Q: What does r2SCAN shifted to the HSE06 gap give for ScIn$_{2}$AlO$_{6}$ (space group R3, rhombohedral)?
A: The long-wavelength refractive index is 1.96, the high-frequency dielectric constant ε$_{∞}$ is 3.86, the n(589 nm) is 2.00, the birefringence Δn at long wavelengths is 0.059, the birefringence value (Δn) at λ = 589 nm is 0.063 and the reciprocal dispersive power is 36.

Task: estimate the r2SCAN+rVV10 shifted to the HSE06 gap result for C$_{5}$H$_{7}$N$_{5}$O$_{6}$ (space group P-1, triclinic).
Answer: long-wavelength refractive index 1.76, high-frequency dielectric constant ε$_{∞}$ 3.10, n(589 nm) 1.80, birefringence Δn at long wavelengths 0.479, birefringence value (Δn) at λ = 589 nm 0.529 and reciprocal dispersive power 25

Task: estimate the r2SCAN shifted to the HSE06 gap result for AcInPuO$_{6}$ (space group P-31c, trigonal).
Answer: long-wavelength refractive index 2.04, high-frequency dielectric constant ε$_{∞}$ 4.18, n(589 nm) 2.12, birefringence Δn at long wavelengths 0.110, birefringence value (Δn) at λ = 589 nm 0.142 and E$_{onset}$ (direct absorption, α = 1/μm) 2.71 eV

Q: What does r2SCAN+rVV10 shifted to the HSE06 gap give for TlUS3 (space group Pm-3m)?
A: The long-wavelength refractive index is 2.99, the high-frequency dielectric constant ε$_{∞}$ is 8.97, the n(589 nm) is 3.04, the E$_{onset}$ (direct absorption, α = 1/μm) is 1.63 eV, the calculated absorption edge offset above E$_{g}$ is 0.00 eV and the E$_{onset}$ (direct absorption, α = 10/μm) is 1.71 eV.

Q: What does r2SCAN+rVV10 shifted to the HSE06 gap give for C$_{8}$H$_{12}$Br$_{4}$ (space group P2$_{1}$/c, monoclinic)?
A: The long-wavelength refractive index is 1.75, the high-frequency dielectric constant ε$_{∞}$ is 3.05, the n(589 nm) is 1.77, the birefringence Δn at long wavelengths is 0.070, the birefringence value (Δn) at λ = 589 nm is 0.076 and the reciprocal dispersive power is 43.

Task: estimate the r2SCAN+rVV10 shifted to the HSE06 gap result for Ra$_{3}$PbS$_{4}$ (space group Pmmm, orthorhombic).
Answer: long-wavelength refractive index 2.38, high-frequency dielectric constant ε$_{∞}$ 5.68, n(589 nm) 2.59, birefringence Δn at long wavelengths 0.098, birefringence value (Δn) at λ = 589 nm 0.232 and E$_{onset}$ (direct absorption, α = 1/μm) 2.76 eV

Q: What does r2SCAN+rVV10 shifted to the HSE06 gap give for RbNaMgCl$_{4}$ (space group P2$_{1}$/m, monoclinic)?
A: The long-wavelength refractive index is 1.58, the high-frequency dielectric constant ε$_{∞}$ is 2.49, the n(589 nm) is 1.60, the birefringence Δn at long wavelengths is 0.011, the birefringence value (Δn) at λ = 589 nm is 0.011 and the reciprocal dispersive power is 50.

Q: What does r2SCAN+rVV10 shifted to the HSE06 gap give for In5Se5Br (space group Pmn21)?
A: The long-wavelength refractive index is 3.01, the high-frequency dielectric constant ε$_{∞}$ is 9.06, the n(589 nm) is 3.47, the birefringence Δn at long wavelengths is 0.099, the birefringence value (Δn) at λ = 589 nm is 0.173 and the E$_{onset}$ (direct absorption, α = 1/μm) is 1.34 eV.